DFT results

Sr3BeN2O (P4/mmm); DFT (PBEsol); directionally averaged hole effective mass (harmonic mean): 0.683 m_0; Voigt–Reuss–Hill shear modulus: 36.41 GPa; polycrystalline Young's modulus (Hill): 95.08 GPa; c11: 150.7 GPa; c12: 43.61 GPa
Ag2MnSiS3Se (Cm); DFT (PBEsol); directionally averaged hole effective mass (harmonic mean): 0.993 m_0; Voigt–Reuss–Hill shear modulus: 16.98 GPa; polycrystalline Young's modulus (Hill): 46.86 GPa; maximum spin magnetic moment on a single atom: 4.122 μ_B; Hill-averaged Poisson ratio: 0.380; speed of sound (longitudinal, polycrystalline): 4.354 km/s
InSi3C3N (Pm, #6); mBJ; directionally averaged hole effective mass (harmonic mean): 1.587 m_0
NaCd2InS4 (I-42m, #121); r2SCAN meta-GGA; directionally averaged hole effective mass (harmonic mean): 0.526 m_0
Cs2KRbAgAuP2 (P1, #1); AM05; directionally averaged hole effective mass (harmonic mean): 1.482 m_0; energy of mixing ΔE_mix (reference states: Cs2KRbAu2P2 and Cs2KRbAg2P2, both in space group Pm): -1.175 meV atom⁻¹
In2Al5Sb7 (R3m, #160); r2SCAN meta-GGA; directionally averaged hole effective mass (harmonic mean): 0.173 m_0
LiNbO3-type magnesium metasilicate; rMS-RPBEl; directionally averaged hole effective mass (harmonic mean): 1.830 m_0
Ba3BeN2O (P4/mmm, #123); DFT (PBEsol); directionally averaged hole effective mass (harmonic mean): 0.821 m_0; Voigt–Reuss–Hill shear modulus: 19.60 GPa; polycrystalline Young's modulus (Hill): 53.75 GPa; c11: 111.0 GPa; c12: 40.70 GPa
YAgS2 (C2, #5); EV93; directionally averaged hole effective mass (harmonic mean): 0.683 m_0
Mg5SSe4 (Immm, #71); DFT (PBEsol); directionally averaged hole effective mass (harmonic mean): 0.565 m_0; Voigt–Reuss–Hill shear modulus: 46.22 GPa; polycrystalline Young's modulus (Hill): 113.0 GPa; Hill-averaged Poisson ratio: 0.222; speed of sound (longitudinal, polycrystalline): 5.707 km/s
SnHfO3 (R-3c); HSE06 hybrid DFT; directionally averaged hole effective mass (harmonic mean): 0.552 m_0
BeAg2I4 (I-42m, #121); DFT (PBEsol); directionally averaged hole effective mass (harmonic mean): 0.540 m_0; Voigt–Reuss–Hill shear modulus: 7.04 GPa; polycrystalline Young's modulus (Hill): 18.67 GPa; c11: 23.57 GPa; c12: 11.33 GPa; c13: 17.01 GPa
AlInSi2O7 (C2, #5); r2SCAN meta-GGA (remark: doubtful); directionally averaged hole effective mass (harmonic mean): 2.297 m_0
Al2Si2O7 (C2/m, #12); TASK (remark: doubtful); directionally averaged hole effective mass (harmonic mean): 2.056 m_0
lead aluminate (P6_322, #182); MS2; directionally averaged hole effective mass (harmonic mean): 3.307 m_0
SnCdS2 (C2, #5); optB88-vdW; directionally averaged hole effective mass (harmonic mean): 0.509 m_0
KInW2O8 (P-3m1); r2SCAN meta-GGA (remark: doubtful); directionally averaged hole effective mass (harmonic mean): 2.772 m_0
Al7P2As2Sb3 (R3m); r2SCAN meta-GGA; directionally averaged hole effective mass (harmonic mean): 0.304 m_0
CsBeAs (P6_3/mmc, #194); DFT (PBEsol); directionally averaged hole effective mass (harmonic mean): 0.328 m_0; Voigt–Reuss–Hill shear modulus: 29.34 GPa; polycrystalline Young's modulus (Hill): 70.52 GPa; E − E(C2/m): 98.42 meV atom⁻¹; Hill-averaged Poisson ratio: 0.202
BaSrHfS4 (P2_1/m, #11); DFT (PBEsol); directionally averaged hole effective mass (harmonic mean): 1.255 m_0
In2GaAl3P6 (P31m, #157); TASK; directionally averaged hole effective mass (harmonic mean): 0.373 m_0
TiCoBi (F-43m); DFT-LDA; directionally averaged hole effective mass (harmonic mean): 0.668 m_0; Voigt–Reuss–Hill shear modulus: 61.48 GPa; polycrystalline Young's modulus (Hill): 162.1 GPa; c11: 263.4 GPa; c12: 91.00 GPa
Cd4SiGeO8 (F-43m, #216); r2SCAN meta-GGA; directionally averaged hole effective mass (harmonic mean): 1.212 m_0
In2Al3P5 (I-4m2, #119); DFT-LDA; directionally averaged hole effective mass (harmonic mean): 0.269 m_0
Ag2Bi2O2SSe (P4mm, #99); rev-vdW-DF2; directionally averaged hole effective mass (harmonic mean): 0.427 m_0
CuAgCdSnS4 (I-4, #82); PBEsol+D3(BJ)+U; directionally averaged hole effective mass (harmonic mean): 0.212 m_0
zinc silicon nitride (R-3m, #166), +2.4% uniaxial strain parallel to [0001]; mBJ; directionally averaged hole effective mass (harmonic mean): 0.732 m_0
GaAl4As3Sb2 (R3m, #160); r2SCAN meta-GGA; directionally averaged hole effective mass (harmonic mean): 0.198 m_0
BaAl2SnO6 (P-3m1, #164); SG4; directionally averaged hole effective mass (harmonic mean): 3.034 m_0
AlB2N2P (I-4m2, #119); r2SCAN meta-GGA; directionally averaged hole effective mass (harmonic mean): 0.393 m_0; Voigt–Reuss–Hill shear modulus: 175.7 GPa; polycrystalline Young's modulus (Hill): 416.9 GPa; c11: 493.0 GPa; c12: 28.64 GPa
Rb2ScInBr6 (R-3, #148); DFT (PBEsol) (remark: doubtful); directionally averaged hole effective mass (harmonic mean): 0.810 m_0
Cd2ICl3 (Cm, #8); rVV10; directionally averaged hole effective mass (harmonic mean): 0.708 m_0; Voigt–Reuss–Hill shear modulus: 9.21 GPa; polycrystalline Young's modulus (Hill): 24.12 GPa; Hill-averaged Poisson ratio: 0.309